harmonic transition-state theory on r2SCAN+rVV10//rev-vdW-DF2 predicts that CH<sub>2</sub>CH* → CH<sub>2</sub>C* + H* on Al/Ir-terminated IrAl(110) (remark: the same calculation in rev-vdW-DF2 missed its lab check on barriers) has a base-10 logarithm of the forward reaction rate constant in s⁻¹ at 200 °C of 8.2, a base-10 logarithm of the forward reaction rate constant in s⁻¹ at 300 °C of 9.1, a base-10 logarithm of the forward reaction rate constant in s⁻¹ at 400 °C of 9.7 and a log10 of the reverse reaction rate per site in s⁻¹ at unit coverages and 300 °C of 7.4. harmonic transition-state theory on r2SCAN+rVV10//rev-vdW-DF2 predicts that the dissociation step *Co(PF<sub>2</sub>)(PF<sub>3</sub>) → *Co(PF<sub>2</sub>) + *PF<sub>3</sub> on the (110) facet of CoAl terminated by both Al and Co (remark: the same calculation in rev-vdW-DF2 missed its lab check on barriers; the energy of spin polarization is rev-vdW-DF2's; the saddle has no imaginary mode on a rigid slab; may be too high, as its change with spin is borrowed; an earlier saddle may be higher; the slab's lower magnetic state isn't used) has a log10 of the reverse reaction rate per site in s⁻¹ at unit coverages and 300 °C of 10.4. rev-vdW-DF2 predicts that Ru(10-15) slab with a HCOO adsorbate layer (1.35 nm² cell) has a work function at an adsorbate density of 5.9 nm⁻² of 4.01 eV, an adsorbate Bader charge, averaged over the adlayer, at 5.9 adsorbates/nm² of -0.57 e, a work function at an adsorbate density of 6.6 nm⁻² of 3.82 eV, an adsorbate Bader charge, averaged over the adlayer, at 6.6 adsorbates/nm² of -0.57 e, a work function at an adsorbate density of 7.4 nm⁻² of 3.73 eV and an adsorbate Bader charge, averaged over the adlayer, at 7.4 adsorbates/nm² of -0.59 e. r2SCAN predicts that a self-supporting film (orientation (111), thickness 2.45 nm) of cobalt disilicide (Fm-3m) (24 atomic layers, both faces Si-terminated and cut 0.77 Å above the next Co layer, 300 K, current along [1-21]) (remark: not checked against measurements) has a ballistic conductance per unit width of 24.6 G₀/nm, a specific ballistic conductance G<sub>b</sub>/A of 0.776 ×10¹⁵ S/m², an area-normalized ballistic conductance relative to bulk of 0.955 and an electrical conductivity normalized to the bulk value for the same constant relaxation time of 0.776. r2SCAN + spin-orbit coupling + Boltzmann transport with a constant mean free path gives rock-salt TaC (Fm-3m) (r2SCAN structure) (remark: the same calculation in r2SCAN missed its lab check) a low-field ordinary Hall constant at 295 K (positive if hole-like) of -0.966 ×10⁻¹⁰ m³/C. RPBE//r2SCAN+rVV10 gives the removal of one surface atom as AlCl3(g) on initially bare AlN(10-10), after adsorbing 6.5 HCl per nm² (0.93 nm² cell) (remark: not checked against measurements; an upper bound) a minimum removal energy over the sites sampled, any ligands coming from the surface of 4.21 eV. HSE06 predicts that B substituting for Ba in rhombohedral barium titanium oxide (remark: not converged with the cell's size; this method missed its lab check on levels) has a zero-phonon line (ZPL) for hole capture at q = 0 of 3.46 eV, a reorganisation energy λ for hole capture by a centre of charge 0 of 0.86 eV, an average phonon energy for hole capture in charge state 0 of 84 meV, a lower bound on the electron–phonon coupling strength (Huang–Rhys S) for hole capture at defect charge 0 of 10.2, a classical energy barrier for hole capture by multiphonon emission at charge 0 of 1.98 eV and a free-to-bound emission peak (radiative hole capture, initial q = 0) of 2.61 eV. LAK ΔSCF on r2SCAN geometries gives a Ga atom (neighbours O at 1.79, 1.84, 1.85 and 1.92 Å; nearest metal In at 3.00 Å) in amorphous In-Ga-Zn-O (In:Ga:Zn = 4:1:1) (defect-free, quenched sample 2) (remark: not checked against measurements; a learned potential made the glass) a Ga 2p chemical shift in binding energy, referenced to the average of all Ga sites in the defect-free film of -0.14 eV. PBEsol + harmonic transition-state theory on rescaled r2SCAN geometries and vibrations predicts that S hopping between interstitial positions in titanium disilicide (Fddd) (at rest S takes a site of Si and pushes that atom out, with a the shortest axis and c the longest, in the fastest direction, along [001], under 1 bar each of H2S and H2, as if the solution stayed dilute and no compound formed) (remark: not checked against measurements) has a log₁₀ of the permeability Φ (atoms m⁻¹ s⁻¹) at 100 °C of -26.5, a log₁₀ of the permeability Φ (atoms m⁻¹ s⁻¹) at 400 °C of -5.7 and a log₁₀ of the permeability Φ (atoms m⁻¹ s⁻¹) at 800 °C of 4.0. r2SCAN + Boltzmann transport gives RhB (P63/mmc) (remark: this method missed its lab check) an electron-phonon resistivity at 673 K along [100] of 22.6 micro-ohm cm, a phonon-limited electrical resistivity along c at 673 K of 14.4 micro-ohm cm and a phonon-limited electrical resistivity at 673 K, averaged over directions of 19.0 micro-ohm cm. ωB97M-V//ωB97X-D3(BJ) gives the formation of the CO⁺/MnI⁻ ion pair in electron collisions with free MnI(CO) molecules (remark: not checked against measurements) a thermochemical reaction threshold ΔE(0 K) of 13.13 eV. detailed balance with unit sticking on rev-vdW-DF2 predicts that Mo(110) with adsorbed cyclo-C(CCH)CHCHCHCHCH (remark: this method missed its lab check on binding energies) has a lg(k<sub>des</sub>/s⁻¹) at T = 200 °C of -40.7, a lg(k<sub>des</sub>/s⁻¹) at T = 300 °C of -30.2 and a lg(k<sub>des</sub>/s⁻¹) at T = 400 °C of -22.8. PBE0-D3(BJ) predicts that gaseous BiF3 has a coordination bond length Bi-F, central atom to ligand of 1.986 Å, a q(Bi) of the central atom, IAO of 1.79 e and a QTAIM atomic charge q(Bi) at the central atom of 2.06 e. B2GP-PLYP-D3(BJ)//ωB97X-D3(BJ) gives the gas-phase dissociative ionization e⁻ + Rh(MeCp)(cod) → Rh(MeCp) + cod⁺ + 2 e⁻ (cod: 1,5-cyclooctadiene) (remark: not checked against measurements) a thermochemical reaction threshold ΔE(0 K) of 12.80 eV. PBEsol predicts that an ordered alloy with B substituting for 1 of 16 Si atoms in silicon (Fd-3m) (neutral Si15B cell of symmetry F-43m, in shear on (111) along [11-2], other stresses relaxed) has a shear component of the Cauchy stress at an imposed shear strain of 21% of 6.63 GPa, a shear component of the Cauchy stress at an imposed shear strain of 22.8% of 6.66 GPa, a shear component of the Cauchy stress at an imposed shear strain of 23.6% of 6.67 GPa, a shear component of the Cauchy stress at an imposed shear strain of 24.5% of 6.68 GPa, a shear component of the Cauchy stress at an imposed shear strain of 28% of 6.91 GPa and a shear component of the Cauchy stress at an imposed shear strain of 31.5% of 6.86 GPa. B2GP-PLYP-D3(BJ)//ωB97X-D3(BJ) predicts that the gas-phase dissociative electron attachment e⁻ + NiF(dmamp) → NiF + dmamp⁻ (dmamp: 1-dimethylamino-2-methyl-2-propoxo) (remark: not checked against measurements) has a thermochemical reaction threshold ΔE(0 K) of 2.38 eV. transition-state theory on ωB97M-V//PBE0-D3(BJ) gives the gas-phase reaction AsH2(SH) → AsH + H2S (remark: not checked against measurements; the products need a change of spin) a log10(k∞/s⁻¹) at 200 °C of -8.4, a log10(k∞/s⁻¹) at 300 °C of -4.6 and a log10(k∞/s⁻¹) at 400 °C of -1.8. ωB97M(2)//PBE0-D3(BJ) gives the gas-phase reaction Al(N(CH3)2)2Cp → Al(N(CH3)2)Cp + N(CH3)2 (remark: not checked against measurements) a ΔH_298K of reaction of 358.3 kJ mol⁻¹. r2SCAN predicts that D022 Al3Ti (I4/mmm) (D022 structure) has an a-axis length of 3.8247 Å and a length of lattice vector c of 8.5614 Å. Measurements on Al3Ti (I4/mmm) find a = 3.849 Å (tetragonal). ωB97M-V//ωB97X-D3(BJ) gives the gas-phase dissociative ionization e⁻ + SbH2(iPr) → SbH(iPr) + H⁺ + 2 e⁻ (remark: not checked against measurements) a thermochemical reaction threshold ΔE(0 K) of 16.24 eV. r2SCAN gives one Ba interstitial in organosilicate glass (SiCOH) with one CH3 per Si (charge +2, mean over cells' lowest sites) (remark: this method missed its lab check; the glass is a bond-switching model) a NN distance around Ba of 2.69 Å. r2SCAN+rVV10 predicts that the reaction O-H* + HfCl4 → O-HfCl3* + HCl at a full inhibitor layer of 1,2,4-triazole (bound by triazole + OH* → C2H2N3* + H2O; 3.4 per nm²) on a-SiO<sub>2</sub> with a surface OH coverage of 4.1 per nm² (1.45 nm² cell) (remark: one patch of a glass that a learned potential made; the slab has a lower form) has a d(H–Cl) of the reacting pair at the TS of 1.43 Å, a d(Hf–O) of the reacting pair at the TS of 2.23 Å, a d(O–H) of the reacting pair at the TS of 1.43 Å and a d(Hf–Cl) of the reacting pair at the TS of 2.69 Å. CCSD(T)//ωB97X-D3(BJ) predicts that gas-phase dissociative attachment (e + GeH(NH<sub>2</sub>)<sub>2</sub> → NH<sub>2</sub>⁻ + GeH(NH<sub>2</sub>)) (remark: not checked against measurements) has a thermochemical reaction threshold ΔE(0 K) of 1.10 eV. LAK on r2SCAN geometries gives an O atom (bonded to 3 Ga; 2.83 Å from the defect) at an O vacancy holding one H (charge -1; as H on metal; the missing O was bonded to 3 Ga; nearest metals Ga at 1.6 Å, Ga at 1.8 Å, Ga at 2.1 Å, Ga at 3.4 Å and Ga at 3.4 Å) in amorphous Ga-Zn oxide (Ga:Zn = 5:1) (remark: such values missed their lab check; a learned potential made the glass; metals trap two of the electrons, and in HSE06 such forms are almost never as stable as charge +1) an electric quadrupole coupling constant C_Q of the O-17 nucleus of 4.79 MHz.